First-principles data

crystal & system & functional & remark & result \\
\hline
exchange reaction Sn(C$_2$H$_5$)$_2$(CH$_3$)$_2$(g) + Zn(C$_2$H$_5$)$_2$(g) → Sn(C$_2$H$_5$)$_3$(CH$_3$)(g) + Zn(C$_2$H$_5$)(CH$_3$)(g) & - & ωB97X-D3(BJ) & - & ΔS$_r$(T = 298 K, P = 1 bar) -3.3 J/(mol K); vibrational zero-point term in Δ$_r$H -0.4 kJ mol⁻¹ \\
a-In-Ga-O (cation ratio In:Ga = 1:1) & In atom (neighbours O at 2.07, 2.07, 2.13, 2.17 and 2.18 Å; nearest metal Ga at 3.14 Å; 2.66 Å from the defect) at interstitial H (charge +1; as a hydroxyl; nearest metals In at 2.7 Å, In at 2.7 Å, In at 2.8 Å, Ga at 3.0 Å and Ga at 3.4 Å) & DFT (r2SCAN) & not checked against measurements; a learned potential made the glass; without the cell's charged background, about 0.2 eV higher per unit of positive charge; with the core hole its sign may differ & initial-state In 1s core-level shift (CLS) from the mean In binding energy in the defect-free film 0.35 eV; In 1s binding energy shift in the initial-state approximation, relative to the same atom without the defect 0.60 eV \\